compound  symmetry  case  theory  result
CrN6NbZr4  P-3m1  -  PET-OMat-S (machine-learned potential)  frequency of the lowest Γ-point optical mode (negative values denote imaginary frequencies) 90.29 cm⁻¹
BaO6PbZr2  Pmm2  -  SevenNet-l3i5 (machine-learned potential)  frequency of the lowest Γ-point optical mode (negative values denote imaginary frequencies) 47.85 cm⁻¹
ordered Mg0.5Zn0.5O  R-3m  uniaxial [1-100] strain of +1%  rigid-ion Morse (force field)  frequency of the lowest Γ-point optical mode (negative values denote imaginary frequencies) 187.7 cm⁻¹
BaFe2HfO6  P4/mmm  -  PET-OMat-S (machine-learned potential)  frequency of the lowest Γ-point optical mode (negative values denote imaginary frequencies) -239.6 cm⁻¹
ordered Ti0.5Hf0.5C  P63mc  -  PET-MAD-S 1.6 (machine-learned potential)  frequency of the lowest Γ-point optical mode (negative values denote imaginary frequencies) 88.12 cm⁻¹
Al2CuRh  P4/mmm  -  PBE  frequency of the lowest Γ-point optical mode (negative values denote imaginary frequencies) 125.6 cm⁻¹
BaPt4Zr  F-43m  -  PET-OMat-S (machine-learned potential)  frequency of the lowest Γ-point optical mode (negative values denote imaginary frequencies) -43.98 cm⁻¹
InO6PSr2  Fm-3m  -  LDA  frequency of the lowest Γ-point optical mode (negative values denote imaginary frequencies) -109.6 cm⁻¹
N8Si5Zr  R-3m  -  MACE-MPA-0 (machine-learned potential)  frequency of the lowest Γ-point optical mode (negative values denote imaginary frequencies) 114.5 cm⁻¹
Al3GaS6  R3  -  PBE  frequency of the lowest Γ-point optical mode (negative values denote imaginary frequencies) 108.6 cm⁻¹
Ca3SbN  Pm-3m  -1% uniaxial strain along [110]  PBEsol  frequency of the lowest Γ-point optical mode (negative values denote imaginary frequencies) 106.3 cm⁻¹
monoclinic indium monoselenide  C2/m  -  optB88-vdW  frequency of the lowest Γ-point optical mode (negative values denote imaginary frequencies) 53.52 cm⁻¹
CInTi2 MAX phase  -  at p = 12 GPa  r2SCAN  frequency of the lowest Γ-point optical mode (negative values denote imaginary frequencies) 77.01 cm⁻¹
Y4As2Te3  P-6m2  -  r2SCAN  frequency of the lowest Γ-point optical mode (negative values denote imaginary frequencies) -39.61 cm⁻¹
CoNbSi2Ti  I-4m2  -  PET-OMat-S (machine-learned potential)  frequency of the lowest Γ-point optical mode (negative values denote imaginary frequencies) 82.58 cm⁻¹
anti-Ruddlesden–Popper Bi2Ca4O  -  uniaxial strain ∥ [001]: +3%, transverse dimensions constant  PBEsol  frequency of the lowest Γ-point optical mode (negative values denote imaginary frequencies) -69.82 cm⁻¹
S4SnTi  P3m1  -  PBE+D3(BJ)  frequency of the lowest Γ-point optical mode (negative values denote imaginary frequencies) 26.97 cm⁻¹
HfSSe  C2/m  at p = 1.5 GPa  rev-vdW-DF2  frequency of the lowest Γ-point optical mode (negative values denote imaginary frequencies) 58.02 cm⁻¹
ordered GaP0.5As0.5  Pmn21  +2% biaxial strain parallel to (001)  GFN1-xTB (tight binding)  frequency of the lowest Γ-point optical mode (negative values denote imaginary frequencies) 64.31 cm⁻¹
Na3As-type sodium phosphide  -  -  SevenNet-0 (machine-learned potential)  frequency of the lowest Γ-point optical mode (negative values denote imaginary frequencies) 84.49 cm⁻¹
4H-silicon carbide  -  +1% biaxial strain parallel to (0001)  PBE  frequency of the lowest Γ-point optical mode (negative values denote imaginary frequencies) 190.9 cm⁻¹
AuBr4Li3  I4/mmm  -  PBE  frequency of the lowest Γ-point optical mode (negative values denote imaginary frequencies) 27.99 cm⁻¹
PbCaZrHfO6  F-43m  -  SevenNet-0 (machine-learned potential)  frequency of the lowest Γ-point optical mode (negative values denote imaginary frequencies) -199.8 cm⁻¹
aragonite-type lanthanum borate  -  at p = 6 GPa  r2SCAN  frequency of the lowest Γ-point optical mode (negative values denote imaginary frequencies) 109.2 cm⁻¹
Cu3IrZr4  P4/mmm  -  MACE-MPA-0 (machine-learned potential)  frequency of the lowest Γ-point optical mode (negative values denote imaginary frequencies) -46.38 cm⁻¹
AgLiBi2O6  R3  -  MACE-MPA-0 (machine-learned potential)  frequency of the lowest Γ-point optical mode (negative values denote imaginary frequencies) 61.58 cm⁻¹
O5Rb2Sn2  P4/mmm  -  SevenNet-0 (machine-learned potential)  frequency of the lowest Γ-point optical mode (negative values denote imaginary frequencies) 81.25 cm⁻¹
SrZnOTe  Cmcm  -  MACE-MPA-0 (machine-learned potential)  frequency of the lowest Γ-point optical mode (negative values denote imaginary frequencies) -250.3 cm⁻¹
Zr2CTe  P63/mmc  -  PBEsol  frequency of the lowest Γ-point optical mode (negative values denote imaginary frequencies) 93.13 cm⁻¹
cubic perovskite GeO3Ti  -  -  PBEsol  frequency of the lowest Γ-point optical mode (negative values denote imaginary frequencies) -243.4 cm⁻¹; average ε_∞ 9.740; static refractive index n(0) averaged over directions 3.121; birefringence n_∥ − n_⊥ relative to the optic axis 0.000
GaInO3  R3c  uniaxial [0001] strain of +1.5%  PBEsol  frequency of the lowest Γ-point optical mode (negative values denote imaginary frequencies) 131.3 cm⁻¹
ZrSnS4  P-3m1  -  r²SCAN+D3(BJ)  frequency of the lowest Γ-point optical mode (negative values denote imaginary frequencies) 27.74 cm⁻¹